First-principles data

crystal, symmetry, system, functional, remark, result, experiment
Hf2ZrTiO8, "Pm, monoclinic", -, PBEsol, -, a 5.323 angstrom; lattice parameter b 3.393 angstrom; c lattice constant 7.572 angstrom; D_calc 7.829 g/cc; mean nearest-neighbour (NN) spacing 2.020 angstrom; angle β between the conventional lattice vectors a and c 104.5 deg, -
HfZrNb2O8, "P2/m, monoclinic", -1.6% [001] uniaxial strain, PBE, -, a 6.226 angstrom; lattice parameter b 3.589 angstrom; c lattice constant 6.095 angstrom; D_calc 7.549 g/cc; mean nearest-neighbour (NN) spacing 2.163 angstrom; shortest Nb–neighbor distance in the first coordination shell 2.143 angstrom, -
hexagonal ZnTe, "P63mc, hexagonal", at 2 gigapascals, PBEsol, -, a 4.227 angstrom; c lattice constant 6.965 angstrom; D_calc 5.947 g/cc; mean nearest-neighbour (NN) spacing 2.595 angstrom; shortest Zn–neighbor distance in the first coordination shell 2.595 angstrom; first-shell Zn bond distance (max.) 2.599 angstrom, "ZnTe (hexagonal high-temperature form, P63mc) at ambient pressure: a = 4.31, c = 7.09 Å (high-temperature form, above 430 C); ZnTe (zincblende, F-43m) at ambient pressure: density = 5.72 g/cm³ (300 K)"
hexagonal MoP, -, -, PBEsol, -, a 3.209 angstrom; c lattice constant 3.172 angstrom; D_calc 7.450 g/cc; mean nearest-neighbour (NN) spacing 2.439 angstrom, "a = 3.23, c = 3.2 Å (WC type), density = 7.271 g/cm³ (X-ray)"
HfSnTe3S, "Pm, monoclinic", -, r2SCAN+D3(BJ), -, a 6.624 angstrom; lattice parameter b 3.859 angstrom; c lattice constant 7.197 angstrom; D_calc 6.429 g/cc; mean nearest-neighbour (NN) spacing 2.719 angstrom; angle β between the conventional lattice vectors a and c 91.15 deg, -
TaVS5, "I4mm, tetragonal", at 3 gigapascals, PBEsol, -, a 6.234 angstrom; c lattice constant 10.53 angstrom; D_calc 3.183 g/cc; mean nearest-neighbour (NN) spacing 2.174 angstrom; shortest V–neighbor distance in the first coordination shell 2.111 angstrom; first-shell V bond distance (max.) 2.197 angstrom, -
K2NaCl3, P-3m1, -1.5% biaxial strain in the (0001) plane, PBEsol, -, a 4.186 angstrom; c lattice constant 10.67 angstrom; D_calc 2.129 g/cc; mean nearest-neighbour (NN) spacing 2.968 angstrom; shortest K–neighbor distance in the first coordination shell 3.073 angstrom; first-shell K bond distance (max.) 3.076 angstrom, -
MnNiZn2Te4, "Pmm2, orthorhombic", under biaxial strain of -1% in the (001) plane, PBE, doubtful, a 4.274 angstrom; lattice parameter b 8.500 angstrom; c lattice constant 6.194 angstrom; D_calc 5.570 g/cc; mean nearest-neighbour (NN) spacing 2.596 angstrom; shortest Zn–neighbor distance in the first coordination shell 2.657 angstrom, -
CsNaCl2, "Cmcm, orthorhombic", -, r2SCAN, -, a 4.358 angstrom; lattice parameter b 20.14 angstrom; c lattice constant 5.619 angstrom; D_calc 3.054 g/cc; mean nearest-neighbour (NN) spacing 2.912 angstrom, -
zinc-blende GaP, F-43m, -, PBEsol, -, a 5.438 angstrom; D_calc 4.159 g/cc; mean nearest-neighbour (NN) spacing 2.355 angstrom, "a = 5.45 Å (zincblende, table headed low temperature), density = 4.13 g/cm³ (zincblende, 300 K)"
Co2Ag, I4/mmm, -2.4% biaxial strain in the (001) plane, PBEsol, -, a 2.606 angstrom; c lattice constant 10.94 angstrom; D_calc 10.09 g/cc; mean nearest-neighbour (NN) spacing 2.427 angstrom; shortest Co–neighbor distance in the first coordination shell 2.337 angstrom; first-shell Co bond distance (max.) 2.337 angstrom, -
Er3Mn2Ge3, Cmcm, -, PBE, -, a 4.189 angstrom; lattice parameter b 10.88 angstrom; c lattice constant 13.88 angstrom, -
HfTaSe2Te2, -, 2D form, PBEsol, -, a 3.652 angstrom; lattice parameter b 6.339 angstrom; mean nearest-neighbour (NN) spacing 2.668 angstrom; thickness between the outermost atoms 3.442 angstrom; shortest Se–neighbor distance in the first coordination shell 2.595 angstrom; first-shell Se bond distance (max.) 2.632 angstrom, -
TiAlAs, "Fdd2, orthorhombic", under biaxial strain of +1.2% in the (001) plane, r2SCAN, -, a 5.083 angstrom; lattice parameter b 8.935 angstrom; c lattice constant 8.470 angstrom; D_calc 5.172 g/cc; mean nearest-neighbour (NN) spacing 2.659 angstrom; shortest Ti–neighbor distance in the first coordination shell 2.656 angstrom, -
W2Mo2S3Se5, P3m1, -1% biaxial strain in the (0001) plane, PBE+D3(BJ), -, a 3.198 angstrom; c lattice constant 25.13 angstrom; D_calc 7.837 g/cc; mean nearest-neighbour (NN) spacing 2.463 angstrom; shortest W–neighbor distance in the first coordination shell 2.409 angstrom; first-shell W bond distance (max.) 2.529 angstrom, -
Nb8Ni2SnSi, "P422, tetragonal", under biaxial strain of +1.5% in the (110) plane, PBEsol, -, a 6.260 angstrom; c lattice constant 5.126 angstrom; D_calc 8.331 g/cc; mean nearest-neighbour (NN) spacing 2.568 angstrom; shortest Sn–neighbor distance in the first coordination shell 2.563 angstrom; first-shell Sn bond distance (max.) 2.831 angstrom, -